First-principles data

a single Ta adatom at a B step (with a triangular microfacet) of Ir(111) was studied in transition-state theory on r²SCAN+rVV10 (remark: this method missed its lab check on barriers; the program warned about an electronic state; the prefactor is assumed, and may be tenfold off), where its step-down rate per path via exchange with a step-edge atom at 25 °C equals 320000 s⁻¹, its step-down rate per path via exchange with a step-edge atom at 100 °C equals 7.9e+06 s⁻¹, its step-down rate per path via exchange with a step-edge atom at 250 °C equals 3e+08 s⁻¹ and its step-down rate per path via exchange with a step-edge atom at 400 °C equals 2.2e+09 s⁻¹.

Within transition-state theory on PBEsol, one adsorbed titanium atom at a step with a triangular microfacet (B type) on the (111) surface of platinum (remark: the same calculation in r2SCAN+rVV10 missed its lab check on barriers; the adatom is metastable, as it's lower once it enters or rearranges the surface; the prefactor is assumed, and may be tenfold off; only a scale, as the barrier is under 3 kT) is found to have a step-down rate per path via exchange with a step-edge atom at 400 °C of 3.3e+11 s⁻¹.

the Ti monomer at an A step (square microfacet) on Mg(0001) was studied in transition-state theory on PBEsol with r²SCAN+rVV10's prefactor (remark: the same calculation in r2SCAN+rVV10 missed its lab check on barriers; the adatom is metastable, as it's lower once it enters or rearranges the surface; the prefactor is assumed, and may be tenfold off; only a scale, as the barrier is under 3 kT), where its step-down rate per path via exchange with a step-edge atom at 25 °C equals 2e+11 s⁻¹, its step-down rate per path via exchange with a step-edge atom at 100 °C equals 3.1e+11 s⁻¹, its step-down rate per path via exchange with a step-edge atom at 250 °C equals 5.2e+11 s⁻¹ and its step-down rate per path via exchange with a step-edge atom at 400 °C equals 7e+11 s⁻¹.

Within transition-state theory on r²SCAN+rVV10 with PBEsol's prefactor, a single Sn adatom at an A step (with a square microfacet) of Ru(0001) (remark: this method missed its lab check on barriers; the program warned about an electronic state; the slab's magnetism may be an artefact; the prefactor is assumed, and may be tenfold off) is found to have a step-down rate per path via exchange with a step-edge atom at 25 °C of 0.48 s⁻¹, a step-down rate per path via exchange with a step-edge atom at 100 °C of 150 s⁻¹, a step-down rate per path via exchange with a step-edge atom at 250 °C of 110000 s⁻¹ and a step-down rate per path via exchange with a step-edge atom at 400 °C of 4.3e+06 s⁻¹.